{"compound": "otherwise Cl-covered Ge(001)-2×1", "system": "band of the antisymmetric deformation of SiH3 bonded to Ge (2 modes per cell) at the reacting site after the step SiH4(g) → SiH3* + H* (at the two atoms of one dimer (bare Ge and bare Ge)), 2.6 nm² cell", "method": "PBEsol", "remark": "the product may have lower forms", "intensity-weighted band centre (harmonic) [cm^-1]": 875}
{"compound": "α-cristobalite SiO₂(101) surface with 4.9 single silanol groups per nm²", "system": "band of the symmetric C-H stretch of CH3 bonded to C (mixed with the antisymmetric C-H stretch of CH3 bonded to N; one mode per cell) at the reacting site before the step O-Hf(NEtMe)(OH)2* + H2O → O-Hf(OH)3* + HNEtMe (earlier: Hf(NEtMe)4 binds at O-H and loses NEtMe as HNEtMe, then H2O replaces the grafted group's NEtMe with OH, releasing HNEtMe (twice)), lateral cell size 1.6 nm²", "method": "rev-vdW-DF2", "remark": "such values missed their lab check in r2SCAN+rVV10", "harmonic vibrational wavenumber ν̃ [cm^-1]": 2941}
{"compound": "bare Ru(0001) surface", "system": "band of the umbrella of CH3 bonded to C (2 modes per cell) at the reacting site after the step ZnEt2 → ZnEt* + Et*, lateral cell size 1.0 nm²", "method": "rev-vdW-DF2", "remark": "such values missed their lab check in r2SCAN+rVV10; the product may have lower forms", "intensity-weighted band centre (harmonic) [cm^-1]": 1357}
{"compound": "monoclinic ZrO₂", "space_group": "No. 14", "system": "N_O-Ti_Zr pair, charge +2, at a 3-fold site of O, C1 symmetry, local vibrational mode: the only one, mainly a stretch of O-N", "method": "PBEsol at r2SCAN's lattice", "remark": "its lab check passed, but had no case like this", "ω_harm [cm^-1]": 1032}
{"compound": "hydroxylated monoclinic HfO2(-111), with 2.3 terminal OH and 2.3 bridging OH per nm²", "system": "band of the O-H stretch of hydrogen-bonded OH bonded to two Hf (one mode per cell) at the reacting site before the step O-H* + RuCp2 → O-Ru(C5H5)* + CpH, 1.3 nm² cell", "method": "PBEsol", "remark": "such values missed their lab check in r2SCAN+rVV10", "harmonic vibrational wavenumber ν̃ [cm^-1]": 2691}
{"compound": "wurtzite GaN", "space_group": "P63mc", "system": "In on Ga's site next to Si on Ga's site, charge +1, C1 symmetry, local vibrational mode: the 2nd highest of 7, mainly a stretch of N-Si", "method": "HSE06 at r2SCAN's lattice", "ω_harm [cm^-1]": 797}
{"compound": "otherwise H-terminated Si(111)", "system": "band of the Si-B stretch of BH2 bonded to Si (one mode per cell) at the reacting site after the step BH3(g) → BH2* + H* (at two neighbouring top atoms (bare Si and bare Si)), lateral cell size 1.2 nm²", "method": "rev-vdW-DF2", "remark": "the product may have lower forms", "harmonic vibrational wavenumber ν̃ [cm^-1]": 642}
{"compound": "(101̄0) surface of β-Si₃N₄ bearing 4.5 NH₂ and 4.5 NH per square nanometer", "system": "band of the twist of NH2 bonded to Hf and Si (mixed with the wag of NH2 bonded to Hf and Si; rock of CH3 bonded to N; one mode per cell) at the reacting site after the step N-H* + Hf(NMe2)4 → N-Hf(NMe2)3* + HNMe2, lateral cell size 1.3 nm²", "method": "r2SCAN+rVV10", "remark": "such values missed their lab check in r2SCAN+rVV10; the product may have lower forms", "harmonic vibrational wavenumber ν̃ [cm^-1]": 1079, "harmonic wavenumber after deuteration (H → D) [cm^-1]": 827}
{"compound": "cubic Y₂O₃", "system": "F_O-Si_Y pair, charge +2, C1 symmetry, local vibrational mode: the 2nd highest of 4", "method": "HSE06 at r2SCAN's lattice", "remark": "its lab check passed, but had no case like this", "ω_harm [cm^-1]": 789}
{"compound": "bare Mo(110) surface", "system": "band of the rock of CH3 bonded to Al (mixed with the rock of CH3 bonded to Al and Mo; the higher in wavenumber of 2 such; one mode per cell) at the reacting site after the step AlHMe2 → AlMe2* + H*, lateral cell size 1.1 nm²", "method": "PBEsol", "remark": "such values missed their lab check in r2SCAN+rVV10; the product may have lower forms", "harmonic vibrational wavenumber ν̃ [cm^-1]": 661}
{"compound": "(101̄0) face of AlN whose topmost Al atoms each carry one NH₂ and whose topmost N atoms each carry one H", "system": "band of the Al-N stretch of NH2 bonded to Al (mixed with the rock of NH2 bonded to Al; motion of the slab's own bonds; 4 modes per cell) at the reacting site before the step N-H* + Hf(NEtMe)4 → N-Hf(NEtMe)3* + HNEtMe, lateral cell size 0.9 nm²", "method": "r2SCAN+rVV10", "intensity-weighted band centre (harmonic) [cm^-1]": 730, "harmonic wavenumber after deuteration (H → D) [cm^-1]": 675}
{"compound": "zinc-blende ZnS", "system": "N_S, charge -1, Td symmetry, local vibrational mode: the highest of 2, 3-fold degenerate", "method": "RPBE at r2SCAN's lattice", "harmonic wavenumber for a supercell of 64 lattice sites with single-k-point sampling [cm^-1]": 554}
{"compound": "wurtzite BeO", "system": "B_Be, charge -3, C1 symmetry, local vibrational mode: the only one, mainly a stretch of O-B", "method": "RPBE at r2SCAN's lattice", "remark": "its lab check passed, but had no case like this", "ω_harm [cm^-1]": 1245}
{"compound": "2H-WSe₂", "space_group": "No. 194", "system": "Cl_Se-Mo_W pair, 2H polytype, at the measured lattice, charge +1, Cs symmetry, local vibrational mode: the only one", "method": "PBEsol", "ω_harm [cm^-1]": 330}
{"compound": "alpha-Al₂O₃", "system": "C_Al-C_O pair, charge 0, C1 symmetry, local vibrational mode: the highest of 3, shared by the defect's C and C", "method": "PBEsol at r2SCAN's lattice", "remark": "its lab check passed, but had no case like this", "ω_harm [cm^-1]": 1510}
{"compound": "bare Al(111)", "system": "band of the Mo-Cl stretch of Cl bonded to Mo (mixed with the Al-Cl stretch of Cl bonded to Al and Mo; one mode per cell) at the reacting site after the step MoO2Cl2 → MoO2Cl* + Cl*, 1.1 nm² cell", "method": "PBEsol", "remark": "such values missed their lab check in r2SCAN+rVV10; the product may have lower forms", "harmonic vibrational wavenumber ν̃ [cm^-1]": 376}